Relaxed structures from a DFT study of MoF5 adsorbed on Mo(110) precovered with 10.7 F per nm²

They can include metastable forms and reference structures, such as a clean host or a free molecule. Learned potentials proposed many of the starting structures, and made any amorphous part.

A slab (F17Mo65), relaxed in rev-vdW-DF2 with the first 32 atoms held:
82
Lattice="10.9074 0 0 -3.6358 10.2836 0 0 0 27.5" pbc="T T F"
Mo 0 0 6
Mo 2.727 0 6
Mo 5.454 0 6
Mo 8.181 0 6
Mo -0.909 2.571 6
Mo 1.818 2.571 6
Mo 4.545 2.571 6
Mo 7.272 2.571 6
Mo -1.818 5.142 6
Mo 0.909 5.142 6
Mo 3.636 5.142 6
Mo 6.363 5.142 6
Mo -2.727 7.713 6
Mo 0 7.713 6
Mo 2.727 7.713 6
Mo 5.454 7.713 6
Mo 0.909 1.285 8.226
Mo 3.636 1.285 8.226
Mo 6.363 1.285 8.226
Mo 9.089 1.285 8.226
Mo 0 3.856 8.226
Mo 2.727 3.856 8.226
Mo 5.454 3.856 8.226
Mo 8.181 3.856 8.226
Mo -0.909 6.427 8.226
Mo 1.818 6.427 8.226
Mo 4.545 6.427 8.226
Mo 7.272 6.427 8.226
Mo -1.818 8.998 8.226
Mo 0.909 8.998 8.226
Mo 3.636 8.998 8.226
Mo 6.363 8.998 8.226
Mo 5.423 0.017 10.432
Mo 9.993 2.57 10.408
Mo 9.077 5.161 10.443
Mo 8.172 7.693 10.444
Mo 4.568 10.262 10.439
Mo 7.262 10.279 10.411
Mo 1.837 2.549 10.499
Mo 4.533 2.552 10.455
Mo 7.285 2.561 10.473
Mo 0.926 5.133 10.494
Mo 3.634 5.128 10.458
Mo 6.37 5.131 10.511
Mo 0.026 7.706 10.502
Mo 2.728 7.702 10.457
Mo 5.488 7.672 10.518
Mo -0.897 10.266 10.497
Mo 3.586 9.045 12.507
Mo 0.888 1.337 12.567
Mo 6.483 1.29 12.601
Mo 5.421 3.818 12.615
Mo 8.324 3.808 12.622
Mo -0.042 3.869 12.596
Mo 4.529 6.354 12.62
Mo -1.872 9.047 12.571
Mo 9.134 1.233 12.688
Mo -0.968 6.359 12.667
Mo 1.922 6.384 12.73
Mo 1.108 9.041 12.739
Mo 6.511 9.009 12.73
Mo 3.764 1.285 12.76
Mo 2.861 3.823 12.768
Mo 7.4 6.542 12.815
F -0.594 8.166 13.947
F 1.99 0.332 14.038
F 5.81 5.442 14.039
F 4.476 7.972 14.036
F 1.058 2.905 14.063
F 0.324 5.479 14.063
F 9.749 0.002 14.312
F 4.514 0.097 14.313
F 3.502 2.601 14.347
F 2.874 5.3 14.288
F 1.841 7.779 14.268
F 6.007 2.474 14.407
F -2.143 6.255 14.357
F 6.918 7.821 14.373
F 7.934 4.042 14.731
Mo 8.029 2.093 14.863
F 7.282 0.588 15.66
F 9.669 2.256 15.721

A slab (F17Mo65, net moment 0.5 μB), relaxed in rev-vdW-DF2 with the first 32 atoms held:
82
Lattice="10.9074 0 0 -3.6358 10.2836 0 0 0 27.5" pbc="T T F"
Mo 0 0 6
Mo 2.727 0 6
Mo 5.454 0 6
Mo 8.181 0 6
Mo -0.909 2.571 6
Mo 1.818 2.571 6
Mo 4.545 2.571 6
Mo 7.272 2.571 6
Mo -1.818 5.142 6
Mo 0.909 5.142 6
Mo 3.636 5.142 6
Mo 6.363 5.142 6
Mo -2.727 7.713 6
Mo 0 7.713 6
Mo 2.727 7.713 6
Mo 5.454 7.713 6
Mo 0.909 1.285 8.226
Mo 3.636 1.285 8.226
Mo 6.363 1.285 8.226
Mo 9.089 1.285 8.226
Mo 0 3.856 8.226
Mo 2.727 3.856 8.226
Mo 5.454 3.856 8.226
Mo 8.181 3.856 8.226
Mo -0.909 6.427 8.226
Mo 1.818 6.427 8.226
Mo 4.545 6.427 8.226
Mo 7.272 6.427 8.226
Mo -1.818 8.998 8.226
Mo 0.909 8.998 8.226
Mo 3.636 8.998 8.226
Mo 6.363 8.998 8.226
Mo 1.82 2.573 10.448
Mo 0.909 5.127 10.427
Mo 6.33 5.107 10.426
Mo 9.096 5.111 10.439
Mo -2.718 7.715 10.409
Mo 0.002 7.721 10.408
Mo 2.757 0.01 10.451
Mo 5.47 0.002 10.475
Mo 4.539 2.562 10.511
Mo 7.272 2.562 10.5
Mo 9.997 2.558 10.478
Mo 3.63 5.154 10.504
Mo 2.745 7.7 10.491
Mo 5.468 7.71 10.478
Mo -3.628 10.271 10.483
Mo 4.574 10.281 10.484
Mo 7.3 6.389 12.527
Mo 0.986 1.268 12.628
Mo 5.526 3.911 12.641
Mo -0.847 6.391 12.578
Mo 1.753 6.511 12.593
Mo -1.715 8.938 12.604
Mo 3.568 1.197 12.706
Mo 6.4 1.165 12.656
Mo 9.142 1.29 12.653
Mo 0.002 3.843 12.655
Mo 2.618 3.795 12.658
Mo 8.24 3.926 12.702
Mo 6.486 8.888 12.739
Mo 0.945 8.992 12.658
Mo 3.747 8.988 12.66
Mo 4.657 6.491 12.756
F 6.706 2.853 14.038
F 4.037 2.971 13.985
F 2.938 5.518 13.951
F 7.659 0.357 14.134
F 10.463 0.5 14.053
F 4.846 0.356 14.152
F 9.45 3.017 14.152
F 2.207 1.245 14.302
F 1.228 3.721 14.294
F 5.319 5.216 14.267
F 1.454 7.794 14.262
F 4.127 7.792 14.309
F 7.761 5.285 14.419
F -0.826 6.372 14.701
Mo -2.594 7.352 14.654
F 6.606 8.432 14.845
F -1.635 9.072 14.782
F 8.088 6.944 16.491

A slab (F17Mo65), relaxed in rev-vdW-DF2 with the first 32 atoms held:
82
Lattice="10.9074 0 0 -3.6358 10.2836 0 0 0 27.5" pbc="T T F"
Mo 0 0 6
Mo 2.727 0 6
Mo 5.454 0 6
Mo 8.181 0 6
Mo -0.909 2.571 6
Mo 1.818 2.571 6
Mo 4.545 2.571 6
Mo 7.272 2.571 6
Mo -1.818 5.142 6
Mo 0.909 5.142 6
Mo 3.636 5.142 6
Mo 6.363 5.142 6
Mo -2.727 7.713 6
Mo 0 7.713 6
Mo 2.727 7.713 6
Mo 5.454 7.713 6
Mo 0.909 1.285 8.226
Mo 3.636 1.285 8.226
Mo 6.363 1.285 8.226
Mo 9.089 1.285 8.226
Mo 0 3.856 8.226
Mo 2.727 3.856 8.226
Mo 5.454 3.856 8.226
Mo 8.181 3.856 8.226
Mo -0.909 6.427 8.226
Mo 1.818 6.427 8.226
Mo 4.545 6.427 8.226
Mo 7.272 6.427 8.226
Mo -1.818 8.998 8.226
Mo 0.909 8.998 8.226
Mo 3.636 8.998 8.226
Mo 6.363 8.998 8.226
Mo 8.186 0.009 10.407
Mo 7.27 2.587 10.434
Mo -0.025 7.717 10.437
Mo 2.752 7.676 10.428
Mo -0.892 2.57 10.482
Mo 1.829 2.558 10.469
Mo 4.551 2.555 10.484
Mo -1.81 5.139 10.497
Mo 0.916 5.134 10.485
Mo 3.652 5.117 10.496
Mo 6.359 5.141 10.455
Mo -2.716 7.708 10.483
Mo 5.453 7.689 10.453
Mo -3.61 10.262 10.482
Mo -0.911 10.276 10.459
Mo 1.834 10.265 10.47
Mo 3.645 1.226 12.622
Mo 6.525 1.219 12.629
Mo 9.07 1.3 12.592
Mo 2.779 3.747 12.636
Mo 5.531 3.855 12.629
Mo 1.787 6.423 12.568
Mo 1.036 8.965 12.583
Mo 6.377 9.066 12.554
Mo 1.001 1.237 12.738
Mo 0.063 3.762 12.68
Mo 8.143 3.784 12.689
Mo 7.178 6.369 12.656
Mo -0.771 6.513 12.674
Mo 3.679 8.944 12.663
Mo -1.667 9.014 12.734
Mo 4.632 6.482 12.778
F 3.01 5.462 14.02
F 8.62 5.567 13.973
F 7.57 8.12 13.975
F 10.197 0.388 14.079
F 4.069 2.914 14.064
F 9.447 2.981 14.126
F 0.356 5.449 14.102
F 1.244 2.896 14.196
F 1.763 0.103 14.317
F 6.798 3.775 14.282
F 5.942 6.149 14.349
F -0.863 7.857 14.283
F 4.087 7.804 14.404
F 0.658 10.219 14.373
F 6.225 1.449 14.766
Mo 2.702 9.778 14.856
F 1.767 8.377 15.659
F 4.327 10.037 15.714

A slab (F17Mo65), relaxed in rev-vdW-DF2 with the first 32 atoms held:
82
Lattice="10.9074 0 0 -3.6358 10.2836 0 0 0 27.5" pbc="T T F"
Mo 0 0 6
Mo 2.727 0 6
Mo 5.454 0 6
Mo 8.181 0 6
Mo -0.909 2.571 6
Mo 1.818 2.571 6
Mo 4.545 2.571 6
Mo 7.272 2.571 6
Mo -1.818 5.142 6
Mo 0.909 5.142 6
Mo 3.636 5.142 6
Mo 6.363 5.142 6
Mo -2.727 7.713 6
Mo 0 7.713 6
Mo 2.727 7.713 6
Mo 5.454 7.713 6
Mo 0.909 1.285 8.226
Mo 3.636 1.285 8.226
Mo 6.363 1.285 8.226
Mo 9.089 1.285 8.226
Mo 0 3.856 8.226
Mo 2.727 3.856 8.226
Mo 5.454 3.856 8.226
Mo 8.181 3.856 8.226
Mo -0.909 6.427 8.226
Mo 1.818 6.427 8.226
Mo 4.545 6.427 8.226
Mo 7.272 6.427 8.226
Mo -1.818 8.998 8.226
Mo 0.909 8.998 8.226
Mo 3.636 8.998 8.226
Mo 6.363 8.998 8.226
Mo 0.002 0.012 10.425
Mo 2.747 0.039 10.439
Mo 6.331 5.107 10.427
Mo 0.895 5.156 10.442
Mo 5.453 7.694 10.409
Mo 8.175 7.72 10.384
Mo 4.553 10.281 10.438
Mo 1.812 2.594 10.492
Mo 4.543 2.572 10.505
Mo 7.288 2.562 10.496
Mo 9.988 2.575 10.505
Mo 3.614 5.138 10.487
Mo 9.077 5.152 10.461
Mo -0.012 7.734 10.473
Mo 2.714 7.726 10.502
Mo 1.823 10.276 10.509
Mo 6.399 1.309 12.639
Mo -0.042 3.992 12.649
Mo 4.528 6.436 12.643
Mo 7.191 6.404 12.573
Mo -1.043 6.53 12.632
Mo 3.722 8.913 12.603
Mo 6.354 8.989 12.588
Mo -1.84 9.074 12.586
Mo 3.554 1.209 12.683
Mo 9.124 1.206 12.671
Mo 0.878 1.279 12.655
Mo 2.672 3.915 12.662
Mo 5.518 3.921 12.681
Mo 8.203 3.937 12.692
Mo 1.682 6.428 12.67
Mo 0.821 8.953 12.758
F 5.041 2.199 13.99
F 2.617 9.895 14.012
F 2.317 2.174 14.101
F 1.444 4.763 14.149
F 4.217 4.778 14.11
F 7.829 1.526 14.213
F -0.401 1.362 14.264
F -1.333 3.837 14.265
F 6.864 3.9 14.27
F 1.306 7.636 14.309
F 4.006 7.612 14.257
F 0.265 10.251 14.295
F 6.764 6.282 14.702
Mo 8.085 7.743 14.657
F 6.424 8.906 14.706
F -1.944 9.5 14.724
F -1.176 6.597 14.796
F 8.101 7.714 16.56

A slab (F17Mo65), relaxed in rev-vdW-DF2 with the first 32 atoms held:
82
Lattice="10.9074 0 0 -3.6358 10.2836 0 0 0 27.5" pbc="T T F"
Mo 0 0 6
Mo 2.727 0 6
Mo 5.454 0 6
Mo 8.181 0 6
Mo -0.909 2.571 6
Mo 1.818 2.571 6
Mo 4.545 2.571 6
Mo 7.272 2.571 6
Mo -1.818 5.142 6
Mo 0.909 5.142 6
Mo 3.636 5.142 6
Mo 6.363 5.142 6
Mo -2.727 7.713 6
Mo 0 7.713 6
Mo 2.727 7.713 6
Mo 5.454 7.713 6
Mo 0.909 1.285 8.226
Mo 3.636 1.285 8.226
Mo 6.363 1.285 8.226
Mo 9.089 1.285 8.226
Mo 0 3.856 8.226
Mo 2.727 3.856 8.226
Mo 5.454 3.856 8.226
Mo 8.181 3.856 8.226
Mo -0.909 6.427 8.226
Mo 1.818 6.427 8.226
Mo 4.545 6.427 8.226
Mo 7.272 6.427 8.226
Mo -1.818 8.998 8.226
Mo 0.909 8.998 8.226
Mo 3.636 8.998 8.226
Mo 6.363 8.998 8.226
Mo 5.429 0.005 10.438
Mo -0.904 2.58 10.407
Mo -1.819 5.158 10.433
Mo 4.57 10.247 10.429
Mo 1.843 2.55 10.484
Mo 4.543 2.563 10.459
Mo 7.288 2.552 10.47
Mo 0.926 5.14 10.483
Mo 3.647 5.129 10.467
Mo 6.369 5.126 10.483
Mo 0.009 7.71 10.498
Mo 2.734 7.705 10.485
Mo 5.47 7.688 10.496
Mo 8.178 7.712 10.455
Mo -0.898 10.28 10.482
Mo 7.271 10.26 10.453
Mo 6.49 1.254 12.584
Mo 0.921 1.353 12.554
Mo 5.464 3.8 12.619
Mo 8.342 3.79 12.629
Mo -0.021 3.871 12.592
Mo 4.593 6.316 12.637
Mo 7.349 6.423 12.629
Mo 3.605 8.994 12.567
Mo 9.133 1.232 12.665
Mo 3.787 1.303 12.733
Mo 2.822 3.812 12.739
Mo 1.881 6.334 12.68
Mo -0.948 6.354 12.689
Mo -1.912 8.941 12.656
Mo 1.047 9.085 12.674
Mo 6.452 9.054 12.78
F 2.117 0.408 13.975
F 4.829 8.031 14.017
F -0.47 8.139 13.972
F 1.106 2.958 14.078
F 5.887 5.488 14.065
F 0.357 5.552 14.125
F 2.174 8.022 14.103
F 3.06 5.468 14.2
F 4.592 0.146 14.282
F 3.577 2.673 14.317
F 8.616 6.348 14.283
F 9.542 0.086 14.4
F 6.105 2.511 14.374
F 7.762 8.721 14.351
F 8.04 4.022 14.762
Mo 8.147 2.068 14.856
F 7.217 0.664 15.658
F 9.772 2.321 15.716

A slab (F17Mo65, net moment 0.8 μB), relaxed in rev-vdW-DF2 with the first 32 atoms held:
82
Lattice="10.9074 0 0 -3.6358 10.2836 0 0 0 27.5" pbc="T T F"
Mo 0 0 6
Mo 2.727 0 6
Mo 5.454 0 6
Mo 8.181 0 6
Mo -0.909 2.571 6
Mo 1.818 2.571 6
Mo 4.545 2.571 6
Mo 7.272 2.571 6
Mo -1.818 5.142 6
Mo 0.909 5.142 6
Mo 3.636 5.142 6
Mo 6.363 5.142 6
Mo -2.727 7.713 6
Mo 0 7.713 6
Mo 2.727 7.713 6
Mo 5.454 7.713 6
Mo 0.909 1.285 8.226
Mo 3.636 1.285 8.226
Mo 6.363 1.285 8.226
Mo 9.089 1.285 8.226
Mo 0 3.856 8.226
Mo 2.727 3.856 8.226
Mo 5.454 3.856 8.226
Mo 8.181 3.856 8.226
Mo -0.909 6.427 8.226
Mo 1.818 6.427 8.226
Mo 4.545 6.427 8.226
Mo 7.272 6.427 8.226
Mo -1.818 8.998 8.226
Mo 0.909 8.998 8.226
Mo 3.636 8.998 8.226
Mo 6.363 8.998 8.226
Mo -1.78 5.12 10.446
Mo 3.667 5.121 10.438
Mo -3.612 10.276 10.431
Mo 1.843 10.277 10.428
Mo 8.186 0.003 10.473
Mo 1.823 2.574 10.469
Mo 4.54 2.563 10.487
Mo 7.269 2.578 10.495
Mo 9.985 2.58 10.465
Mo 0.914 5.136 10.476
Mo 6.366 5.13 10.481
Mo 0.006 7.715 10.486
Mo 2.738 7.715 10.482
Mo 5.449 7.722 10.496
Mo 8.175 7.712 10.456
Mo -0.882 10.259 10.462
Mo 0.829 1.292 12.546
Mo 3.787 1.126 12.643
Mo 9.217 1.125 12.579
Mo 6.353 1.276 12.63
Mo 2.679 3.802 12.616
Mo 1.983 6.283 12.581
Mo 7.467 6.342 12.586
Mo -0.886 6.466 12.592
Mo 6.4 8.971 12.641
Mo 5.537 3.944 12.704
Mo 8.185 3.953 12.718
Mo 4.497 6.391 12.708
Mo 3.596 8.931 12.704
Mo -1.798 8.972 12.655
Mo 0.964 9.054 12.712
Mo 0.024 3.71 12.773
F 3.978 2.873 14.006
F 0.447 5.757 14.044
F 2.056 0.473 14.06
F 7.691 0.476 14.074
F 6.762 2.925 14.106
F 4.948 8.087 14.102
F 7.585 8.07 14.127
F -0.476 8.202 14.112
F 9.488 3.667 14.31
F 5.217 5.296 14.315
F 2.228 8.675 14.314
F 1.439 3.458 14.486
F 0.267 1.981 16.221
F 2.702 4.662 16.356
F 2.862 2.03 16.478
Mo 1.488 3.303 16.635
F 0.101 4.559 16.728
F 1.541 3.183 18.467

A slab (F12Mo64), relaxed in rev-vdW-DF2 with the first 32 atoms held:
76
Lattice="10.9074 0 0 -3.6358 10.2836 0 0 0 27.5" pbc="T T F"
Mo 0 0 6
Mo 2.727 0 6
Mo 5.454 0 6
Mo 8.181 0 6
Mo -0.909 2.571 6
Mo 1.818 2.571 6
Mo 4.545 2.571 6
Mo 7.272 2.571 6
Mo -1.818 5.142 6
Mo 0.909 5.142 6
Mo 3.636 5.142 6
Mo 6.363 5.142 6
Mo -2.727 7.713 6
Mo 0 7.713 6
Mo 2.727 7.713 6
Mo 5.454 7.713 6
Mo 0.909 1.285 8.226
Mo 3.636 1.285 8.226
Mo 6.363 1.285 8.226
Mo 9.089 1.285 8.226
Mo 0 3.856 8.226
Mo 2.727 3.856 8.226
Mo 5.454 3.856 8.226
Mo 8.181 3.856 8.226
Mo -0.909 6.427 8.226
Mo 1.818 6.427 8.226
Mo 4.545 6.427 8.226
Mo 7.272 6.427 8.226
Mo -1.818 8.998 8.226
Mo 0.909 8.998 8.226
Mo 3.636 8.998 8.226
Mo 6.363 8.998 8.226
Mo 10.889 0.006 10.43
Mo 0.923 5.132 10.437
Mo 5.442 7.728 10.43
Mo 8.164 7.725 10.398
Mo 2.716 0.009 10.472
Mo 5.442 0.001 10.491
Mo 8.152 0.02 10.454
Mo 1.816 2.574 10.493
Mo 4.535 2.579 10.478
Mo 7.267 2.582 10.492
Mo 9.984 2.563 10.501
Mo 3.633 5.142 10.493
Mo 6.351 5.15 10.471
Mo 9.082 5.136 10.461
Mo 0.004 7.722 10.461
Mo 2.73 7.729 10.499
Mo -1.003 6.495 12.481
Mo 6.389 8.98 12.513
Mo 6.276 1.347 12.623
Mo 9.105 1.26 12.637
Mo 2.699 3.873 12.64
Mo -0.036 3.966 12.646
Mo 1.704 6.426 12.646
Mo 7.217 6.465 12.591
Mo -1.875 9.04 12.591
Mo 3.663 8.991 12.636
Mo 3.539 1.25 12.666
Mo 0.794 1.258 12.688
Mo 5.458 3.96 12.666
Mo 8.26 3.968 12.725
Mo 4.531 6.545 12.686
Mo 0.834 8.885 12.723
F 2.283 2.107 14.122
F 7.78 2.071 14.062
F 5.046 2.217 14.095
F 1.491 4.731 14.124
F 4.227 4.858 14.119
F 2.457 9.97 14.061
F 6.97 4.831 14.173
F -0.409 9.818 14.169
F 10.412 1.275 14.328
F -1.273 4.046 14.327
F 1.21 7.562 14.327
F 4.092 7.757 14.327
